Computed values

DFT (PBEsol) predicts that a neutral missing hafnium atom (v_Hf) in a sheet of HfTi2Te6 (36-atom cell, from the pure elements) has a formation energy E_f of 4.27 eV.

HSE06 hybrid DFT gives a neutral missing tellurium atom (v_Te) (site 2 of 3) in ordered In0.8Ga0.2Te0.6Se0.4 (Cm) (30-atom cell, from the pure elements) (remark: doubtful: it includes the strain energy of another functional's geometry) a formation energy E_f of 0.81 eV.

r²SCAN+SOC gives a neutral Ga vacancy (next to 2 Ga and 8 Nb) in Nb10Ga3Sn3 (P1) (32-atom cell, from the pure elements) (remark: doubtful: it includes the strain energy of another functional's geometry) a formation energy E_f of 3.31 eV.

DFT-LDA gives a neutral Ga vacancy (site 4 of 4) in Ga2AlP3 (Pm) (24-atom cell, from the pure elements) (remark: doubtful: it includes the strain energy of another functional's geometry) a formation energy E_f of 4.45 eV.

mBEEF predicts that a neutral Cd-on-Al antisite (site 1 of 2) in CdAl2SnO6 (R3) (40-atom cell, from the pure elements) (remark: doubtful: it includes the strain energy of another functional's geometry) has a formation energy E_f of 8.07 eV.

GAM predicts that a neutral Cd-on-Hg antisite in Cd2HgSe3 (P21) (24-atom cell, from the pure elements) (remark: doubtful: it includes the strain energy of another functional's geometry) has a formation energy E_f of -1.02 eV.

r²SCAN+rVV10 gives a neutral missing iron atom (v_Fe) (site 1 of 5) in Fe14AlSi (P4/mmm) (32-atom cell, from the pure elements) (remark: doubtful: it includes the strain energy of another functional's geometry) a formation energy E_f of 2.14 eV.

HSE06 hybrid DFT predicts that a neutral native zinc interstitial (Zn_i) in La2Pd3ZnGe4 (P-4m2) (30-atom cell, from the pure elements) (remark: doubtful: it includes the strain energy of another functional's geometry) has a formation energy E_f of 2.02 eV.

DFT (PBEsol) predicts that a neutral missing germanium atom (v_Ge) (next to 5 Ge and 5 Mo) in TaMo3Ge7Si (Pm) (24-atom cell, from the pure elements) has a formation energy E_f of 3.63 eV.

PET-OMat-S (machine-learned potential) gives a neutral missing strontium atom (v_Sr) (site 2 of 2) in Sr3MnN3 (Cmcm) (28-atom cell, from the pure elements) a formation energy E_f of 1.65 eV.

r2SCAN meta-GGA gives a neutral native sulfur interstitial (S_i) in MgS (Pmmn) (72-atom cell, S-rich) a formation energy E_f of 0.57 eV.

rev-vdW-DF2 predicts that a neutral missing selenium atom (v_Se) (next to 3 Ta) in TaWS2Se2 (P3m1) (24-atom cell, from the pure elements) has a formation energy E_f of 2.35 eV.

r²SCAN+SOC predicts that the neutral xenon interstitial (Xe_i) in Sr2IrCu3Ga4 (P-4m2) (30-atom cell, from the pure elements) (remark: doubtful: it includes the strain energy of another functional's geometry) has a formation energy E_f of 5.69 eV.

PET-OMAD-S (machine-learned potential) predicts that a neutral native iridium interstitial (Ir_i) in fcc Ir (27-atom cell, from the pure elements) has a formation energy E_f of 11.98 eV.

r2SCAN meta-GGA gives a neutral missing sulfur atom (v_S) (next to 1 Au and 3 Cr) in AuCr4GaS8 (F-43m) (28-atom cell, from the pure elements) (remark: not the ground state) a formation energy E_f of 3.07 eV.

PET-OMat-S (machine-learned potential) predicts that a neutral missing zinc atom (v_Zn) in Ni4Zn (R-3m) (35-atom cell, Ni-rich) has a formation energy E_f of 0.64 eV.

SevenNet-0 (machine-learned potential) predicts that the neutral boron interstitial (B_i) in MoCuAl10 (P-1) (36-atom cell, from the pure elements) has a formation energy E_f of 0.67 eV.

r2SCAN meta-GGA gives a neutral missing hydrogen atom (v_H) in a sheet of LaHI2 (64-atom cell, from the pure elements) a formation energy E_f of 1.03 eV.

DFT (PBEsol) gives a neutral native rhodium interstitial (Rh_i) in BaIrRhO6 (P312) (27-atom cell, from the pure elements) (remark: doubtful: two programs disagree under PBEsol) a formation energy E_f of -0.62 eV.

HSE06 hybrid DFT gives neutral zinc on the mercury site (Zn_Hg) (next to 3 Se and 1 Te) in ordered Hg0.5Zn0.5Se0.5Te0.5 (R3m) (32-atom cell, from the pure elements) (remark: doubtful: it includes the strain energy of another functional's geometry) a formation energy E_f of -0.87 eV.

DFT-LDA predicts that a neutral Te-on-Zn antisite (next to 1 Se and 3 Te) in Cd3Zn3SeTe5 (P3m1) (36-atom cell, from the pure elements) (remark: doubtful: it includes the strain energy of another functional's geometry) has a formation energy E_f of 1.95 eV.

r²SCAN+SOC gives a neutral missing copper atom (v_Cu) (site 2 of 3) in CaAg2Cu9 (C2/m) (36-atom cell, from the pure elements) (remark: doubtful: it includes the strain energy of another functional's geometry) a formation energy E_f of 0.66 eV.

r2SCAN meta-GGA predicts that a neutral La vacancy (next to 3 P and 3 S) in La3P2S (P-3m1) (54-atom cell, from the pure elements) (remark: doubtful) has a formation energy E_f of 4.31 eV.

DFT (PBEsol) gives a neutral missing nickel atom (v_Ni) (site 1 of 4) in Ca3Ni8In (R3m) (36-atom cell, from the pure elements) a formation energy E_f of 1.36 eV.